Simulation summary

Calculations on Ti<sub>3</sub>SrO<sub>6</sub> (P4/mmm) with PBEsol yield a cell parameter a of 3.846 Å, a cell length c of 7.660 Å, a mass per unit volume of 4.796 g/cc and a mean distance to the closest neighbouring atom of 2.061 Å.

Calculations on Nb<sub>2</sub>Ta<sub>2</sub>AsP<sub>3</sub> (C2) (ε_[010] = -2%, uniaxial) with PBEsol yield a cell parameter a of 4.759 Å, a b-axis lattice constant of 11.14 Å, a cell length c of 4.759 Å, a mass per unit volume of 9.423 g/cc, a mean distance to the closest neighbouring atom of 2.515 Å and a shortest center-to-vertex distance in the P coordination polyhedron of 2.494 Å.

With r²SCAN, we obtain for MoSiC<sub>2</sub> (P3m1) ((0001) plane strained biaxially by +1.5%) a cell parameter a of 3.164 Å, a cell length c of 10.88 Å, a mass per unit volume of 5.211 g/cc, a mean distance to the closest neighbouring atom of 1.941 Å, a shortest center-to-vertex distance in the Mo coordination polyhedron of 1.978 Å and a maximum first-shell bond length around molybdenum of 2.128 Å.

With PBE, we obtain for GaAlSb2 (R3m) a cell parameter a of 4.399 Å, a cell length c of 21.54 Å, a mass per unit volume of 4.696 g/cc and a mean distance to the closest neighbouring atom of 2.692 Å.

Calculations on SnSi<sub>2</sub>Ge<sub>3</sub> (Imm2) (ε_[010] = -3%, uniaxial) with PBEsol yield a cell parameter a of 4.048 Å, a b-axis lattice constant of 11.76 Å, a cell length c of 5.792 Å, a mass per unit volume of 4.733 g/cc, a mean distance to the closest neighbouring atom of 2.409 Å and a shortest center-to-vertex distance in the Sn coordination polyhedron of 2.592 Å.

Calculations on CuLi<sub>3</sub>B<sub>4</sub>C<sub>4</sub> (P2/m) (ε_[001] = +3%, uniaxial) with PBE yield a cell parameter a of 4.773 Å, a b-axis lattice constant of 2.764 Å, a cell length c of 7.688 Å, a mass per unit volume of 2.967 g/cc, a mean distance to the closest neighbouring atom of 1.798 Å and a shortest center-to-vertex distance in the B coordination polyhedron of 1.589 Å.

Calculations on HfSnSi2O8 (I-4m2) (-3.6% biaxial strain in the (001) plane) with PBE yield a cell parameter a of 6.370 Å, a cell length c of 6.216 Å, a mass per unit volume of 6.337 g/cc, a mean distance to the closest neighbouring atom of 1.700 Å, a shortest center-to-vertex distance in the Si coordination polyhedron of 1.627 Å and a maximum first-shell bond length around silicon of 1.637 Å.

With PBEsol, we obtain for NiPd<sub>2</sub>Co (P2/m) a cell parameter a of 4.470 Å, a b-axis lattice constant of 2.641 Å, a cell length c of 4.597 Å, a mass per unit volume of 10.78 g/cc, a mean distance to the closest neighbouring atom of 2.592 Å and a lattice parameter β (conventional cell) of 110.3 degrees.